Calculated properties

crystal & space group & case & functional & remark & result \\
\hline
a-In–Ga–Zn–O with cation ratio In:Ga:Zn = 3:1:1 & - & In atom (bonded to 5 O; 3.37 Å from the defect) at an O vacancy (charge +2; the missing O was bonded to 2 In and 2 Zn; nearest metals In at 2.0 Å, Zn at 2.3 Å, Zn at 2.3 Å, In at 3.0 Å and Zn at 3.4 Å) & LAK on r2SCAN geometries & such values missed their lab check, which had only other elements; a learned potential made the glass; includes a lasting rearrangement of the glass; the sign means little, as η is near 1 & C_Q (e²qQ/h) of ¹¹⁵In -136 MHz \\
diamond cubic Si & Fd-3m & interstitial Fe next to interstitial H, charge +1, spin 1, about Cs symmetry & PBEsol on HSE06 geometries & - & total spin-up minus spin-down population of the Fe atoms 1.75 electrons; total spin-up minus spin-down population of the H atoms -0.02 electrons; total spin-up minus spin-down population of the Si atoms 0.27 electrons \\
bare Ru(0001) surface & - & reaction Ru(PhEt)(Et-chd) → Ru(PhEt)* + Et-chd* (Ru(PhEt)(Et-chd) = (1-ethyl-1,4-cyclohexadiene)(ethylbenzene)ruthenium) at a full inhibitor layer of ethanol (bound by EtOH → C2H5O* + ½ H2; 5.7 per nm²), surface cell area 1.57 nm², p = 10 Pa & transition-state theory on rev-vdW-DF2//r2SCAN+rVV10 & not checked against measurements; from a constrained structure, not a true saddle; the final products' energy is unknown; the inhibitors move aside, over an unknown barrier; with estimated vibrations & log10 of the net turnover frequency in s⁻¹ at 150 °C, neglecting competing reactions -56.2; log10 of the net turnover frequency in s⁻¹ at 250 °C, neglecting competing reactions -45.5; log10 of the net turnover frequency in s⁻¹ at 350 °C, neglecting competing reactions -38.2 \\
amorphous In-Ga-Zn oxide (In:Ga:Zn = 10:1:1) & - & O atom (bonded to 3 In and 1 Ga at 2.00 to 2.39 Å), defect-free, quenched sample 1 & DFT (r2SCAN) & such values missed their lab check; a learned potential made the glass & ¹⁷O quadrupole coupling constant (C_Q) -1.54 MHz; EFG asymmetry parameter η 0.47 \\
gaseous AuI & - & - & PBE0-D3(BJ) & - & permanent dipole moment 2.90 D; HOMO level -7.20 eV; calculated H-L gap 3.61 eV; zero-point vibrational correction 1.3 kJ mol⁻¹; standard-state entropy at 298 K 270 J/(mol K); ω of the strongest IR band (harmonic) 209 cm^-1 \\
α-quartz silica & - & Si-site Ge next to an O interstitial (Ge(Si)–O(i)), charge -1, spin 1/2, about C1 symmetry, nucleus: Ge with 5 O at 1.76 to 1.91 Å, part of the defect, 1.91 Å from the atom with the most spin & PBEsol on HSE06 geometries & the isotropic part lacks core polarization & ⁷³Ge isotropic HF parameter a 24.3 MHz; ⁷³Ge anisotropic hf coupling A_aniso (A∥ = A_iso + 2A_aniso) 0.61 MHz \\
B4 GaN with 2.08% As occupancy of the anion site & - & Ga48N47As supercell, zero stress, monodomain & DFT-LDA & not checked against measurements & C11 356 GPa; C12 134 GPa; C13 98 GPa; C33 398 GPa; C44 94 GPa \\
Al2O3 glass & - & reaction Al-O + H2 → Al-H + H-O of one molecule with one Al-O bond, one bond chosen as representative, 1.78 Å long, coordination 5 O at the attacked Al and 3 Al at the leaving O, angles to the bond at that O 129° and 136° & r2SCAN+rVV10 & a learned potential made the glass & ZPE(pre-reaction complex) − ZPE(free molecule) − ZPE(empty glass) 0.14 eV \\
boron nitride & F-43m & N-site S (S(N)), most stable geometry for each charge state & hybrid DFT (HSE06) & not checked against measurements & E_f(strained) − E_f(unstrained) for q = +1 at EF = E_VBM, hydrostatic ΔV/V0 = -1.5% 351 meV; E_f(strained) − E_f(unstrained) for q = +1 at EF = E_VBM, hydrostatic ΔV/V0 = +1.5% -342 meV; ΔE_form (-2% biaxial strain, (001) plane, q = +1, EF at VBM) 846 meV; ΔE_form (+2% biaxial strain, (001) plane, q = +1, EF at VBM) -519 meV; change in defect formation energy at -1% strain under uniaxial stress along [110], charge state +1, Fermi level at the VBM 237 meV; change in defect formation energy at +1% strain under uniaxial stress along [110], charge state +1, Fermi level at the VBM -132 meV \\
pristine (100) surface of TiN & - & MoF6 adsorbed on a full inhibitor layer of 3-hexyne (bound by hexyne → C6H9* + ½ H2; 2.8 per nm²), less one molecule per cell,, in-plane cell area 1.78 nm² & transition-state theory on rev-vdW-DF2//r2SCAN+rVV10 & not checked against measurements; its electronic state is in doubt; with estimated vibrations & Arrhenius Ea for molecular desorption at 400 °C 3.93 eV; log10 of the first-order rate constant for molecular desorption in s⁻¹ at 250 °C -20.1; log10 of the first-order rate constant for molecular desorption in s⁻¹ at 400 °C -11.7; log10 of the first-order rate constant for molecular desorption in s⁻¹ at 550 °C -6.3 \\
gas-phase dissociative ionization e⁻ + W(vinyl)F5 → W(vinyl)F4⁺ + F + 2 e⁻ & - & - & B2GP-PLYP-D3(BJ)//ωB97X-D3(BJ) & not checked against measurements & thermochemical onset at 0 K 12.38 eV \\
the gas-phase reaction AlMe2(OSiH3) → AlMe2 + OSiH3 & - & - & a collision-limit estimate on CCSD(T)//PBE0-D3(BJ) & not checked against measurements & maximum possible log10 k∞ at 200 °C, k∞ in s⁻¹ -46.9; maximum possible log10 k∞ at 300 °C, k∞ in s⁻¹ -35.6; maximum possible log10 k∞ at 400 °C, k∞ in s⁻¹ -27.7 \\
the reaction CH3Br* → CH3* + Br* on Si-terminated hexagonal MoSi2(10-11) & - & - & harmonic transition-state theory on optB88-vdW//rev-vdW-DF2 & the same calculation in rev-vdW-DF2 missed its lab check on barriers; the surface itself rearranges & common logarithm of the rate constant of the back reaction in s⁻¹ per site, at 300 °C and unit coverages -9.2 \\
SiC (4H polytype, (0001) surface, one OH bound to each top Si) & - & reaction O-H* + SiMe3(NMe2) → O-SiMe3* + HNMe2 (SiMe3(NMe2) = (dimethylamino)trimethylsilane), surface cell area 0.98 nm², p = 10 Pa & transition-state theory on r2SCAN+rVV10 & this method missed its lab check on sticking probabilities; a higher saddle may lie on the way; on the hexagonally stacked one of this polytype's two terraces & activation energy for reaction out of the adsorbed state from the Arrhenius equation at 250 °C 1.70 eV; log10 of the pre-exponential factor for the reaction from the adsorbed state in s⁻¹ at 250 °C 8.6; decadic logarithm of the rate coefficient in s⁻¹ for reaction out of the adsorbed state at 250 °C -7.8; decadic logarithm of the reverse reaction rate constant, k in s⁻¹, at 250 °C -8.5; log10 of the reactive sticking coefficient at 250 °C -20.5 \\
zero-bias MIM junction of FE Hf0.5Zr0.5O2(001) (Pca2_1) with W(110) on both sides & - & 8 cation planes thick, ordered alloy, bcc W strained to fit the film, abrupt single-domain model, polarization counted from cubic fluorite, with Nb in place of all the outermost cations and 1/2 O added for each outermost cation at its top interface, polarized away from the top interface, at the interface that the polarization points toward & r2SCAN+rVV10 & not checked against measurements & area-normalised count of contacts from film oxygen to electrode tungsten 8.8 per nm²; smallest interatomic separation between film-side O and electrode-side W 2.02 Å; average O(film)–W(electrode) contact distance 2.09 Å; area-normalised count of contacts from film zirconium to electrode tungsten 15.1 per nm²; smallest interatomic separation between film-side Zr and electrode-side W 2.82 Å; average Zr(film)–W(electrode) contact distance 3.26 Å \\
amorphous Ga-Zn-O with Ga:Zn = 1:2 & - & O atom (bonded to 1 Ga and 3 Zn; 3.46 Å from the defect) at interstitial H (charge -1; as H on metal; nearest metals Ga at 1.6 Å, Zn at 1.8 Å, Zn at 2.8 Å, Ga at 2.9 Å and Ga at 2.9 Å) & HSE06 on r2SCAN geometries & such values missed their lab check; a learned potential made the glass; usually not the lowest form at this charge & ¹⁷O quadrupole coupling constant (C_Q) -3.05 MHz \\